Calculated properties

The N vacancy at the threading edge (a-type) dislocation in GaN (P63mc, #186) (Burgers vector 1/3⟨11-20⟩, line along [0001], glide plane (1-100), core structure: 8 ring, one defect per 10.4 Å of line) was studied in dielectric-dependent r²SCAN hybrid on r²SCAN geometries (remark: the same calculation in r2SCAN missed its lab check in Si; the core shifts or is rebuilt, so it depends on the defects' spacing; may include the metastable core's own relaxation), where its defect–dislocation binding energy for q = +1, positive for attraction equals 3.51 eV.